First-principles data

formula; symmetry; system; method; remark; result
CaCo2Si2; I4/mmm; +2% uniaxial strain parallel to [110]; LDA; -; calculated VBM–CBM gap 0.0 eV
SrP6; Fddd; -; LDA; doubtful: it includes the strain energy of another functional's geometry; formation energy per atom -0.2 eV per atom
Sn3Si6C; Imm2; +3% isotropic strain within the (001) plane; PBEsol; -; min. optical phonon freq. at Γ (imag. as negative) -97.09 cm^-1
CaB2ZrS3O3; P1; -; HSE06; -; formation energy per atom -2.1 eV per atom
CaLaPtCu; Amm2; -; r2SCAN; -; average volume per atom 24 A^3/atom
WTiC; P-3m1; -; PET-MAD-S 1.6 (machine-learned potential); -; formation energy per atom -0.5 eV per atom
Ti6In2N; P4/mmm; -; MACE-MPA-0 (machine-learned potential); -; average volume per atom 16 A^3/atom
Cu5Ge; Cmmm; -; r2SCAN; -; density of electronic states g(E) within roughly 0.2 eV on either side of the Fermi level 0.297 states/eV per atom
Rb2PdH6; Fm-3m; -1.6% uniaxial strain along [110]; r2SCAN; -; "min. optical phonon freq. at Γ (imag. as negative) 76.52 cm^-1; average electronic part of the relative permittivity 2.668; static refractive index n(0) averaged over directions 1.633"
RuNi7; Fm-3m; -; OFR2; -; calculated VBM–CBM gap 0.0 eV
NaSbSe2; R-3m; -1.5% biaxial strain in the (11-20) plane; Hartree-Fock; -; "energy relative to the unstrained structure 3.191 meV per atom; mean in-plane normal stress in the tension-positive convention -1.253 GPa"
Ag3AsSe4; P-43m; -; BLYP; -; min. optical phonon freq. at Γ (imag. as negative) 23.52 cm^-1
Lu3Zr; Pm-3m; -; PBEsol; -; "density of electronic states g(E) within roughly 0.2 eV on either side of the Fermi level 1.292 states/eV per atom; shear modulus (VRH average) 33.55 GPa; E_Hill 84.50 GPa; elastic stiffness constant C11 88.70 GPa; elastic stiffness constant C12 43.43 GPa; elastic stiffness constant C44 43.67 GPa"
Ni3In; Pm-3m; -; PBEsol+SOC; -; "density of electronic states g(E) within roughly 0.2 eV on either side of the Fermi level 1.073 states/eV per atom; maximum local spin moment 0.236 Bohr magnetons; largest orbital moment magnitude on any atom 0.020 Bohr magnetons"
Cd3In2GaBi3S3; Cm; -; HSE06; doubtful: it includes the strain energy of another functional's geometry; formation energy per atom -0.3 eV per atom
LuHfSbO6; P312; -; r²SCAN+D3(BJ)-ATM; -; formation energy per atom -3.0 eV per atom
ordered Sc0.875Ga0.125N; I4/mmm; at the lattice parameters of Sc7InN8; HSE06; -; calculated VBM–CBM gap 1.2 eV
Hf3TaBi2P2; P3m1; -; SCAN+rVV10; -; average volume per atom 20 A^3/atom
SnHfSiGeO7; P1; -; PBEsol; -; min. optical phonon freq. at Γ (imag. as negative) 63.88 cm^-1
MgAgAs-type TiPtGe; -; +3% isotropic strain within the (110) plane; r2SCAN; -; "energy relative to the unstrained structure 25.61 meV per atom; mean in-plane normal stress in the tension-positive convention 7.550 GPa"
wurtzite BeS; P63mc; -1.5% biaxial strain in the (11-20) plane; PBEsol; -; min. optical phonon freq. at Γ (imag. as negative) 153.3 cm^-1
KBiTi2O6; P4mm; -; r2SCAN; doubtful; unit-cell parameter c 4.233 Å
HfIn3N4; Pm-3m; +1.6% isotropic strain within the (110) plane; TPSS; -; "density of electronic states g(E) within roughly 0.2 eV on either side of the Fermi level 0.270 states/eV per atom; energy relative to the unstrained structure 4.633 meV per atom; mean in-plane normal stress in the tension-positive convention 4.013 GPa"
FrKBrCl; P2/m; -; r2SCAN; -; static relative permittivity 6